Computed values

Compound & Space group & System & Functional & Formation energy per atom [eV per atom] & expt. \\
\hline
hexagonal Hf$_3$In$_2$Ga & #194 & - & DFT (r2SCAN) & -0.18 & - \\
triclinic GeAs$_2$S$_5$ & #2 & - & r2SCAN+rVV10 & -0.25 & - \\
rhombohedral Ni$_2$ScNbO$_6$ & #146 & - & r2SCAN+U & -2.49 & - \\
monoclinic Y$_2$Pt$_3$Si & #7 & no spin & DFT (r2SCAN) & -1.28 & - \\
orthorhombic RbRuO$_2$ & #63 & - & DFT (r2SCAN) & -1.21 & - \\
trigonal CrSe$_2$ & #164 & - & r2SCAN+rVV10 & -0.65 & - \\
orthorhombic Ti$_2$NbAl$_2$ & #62 & - & DFT (r2SCAN) & -0.38 & - \\
rock-salt NaF & Fm-3m & - & r2SCAN0 & -3.01 & formation enthalpy -573.65 kJ/mol (298.15 K) \\
hexagonal Mo$_5$N$_6$ & #182 & - & DFT (r2SCAN) & -0.61 & - \\
AlRuVO5 & P2/c & - & r2SCAN+U & -2.31 & - \\
orthorhombic LiO$_2$ & #66 & - & DFT (r2SCAN) & -0.94 & - \\
tetragonal FeGa$_2$Sn & #82 & - & DFT (r2SCAN) & 0.00 & - \\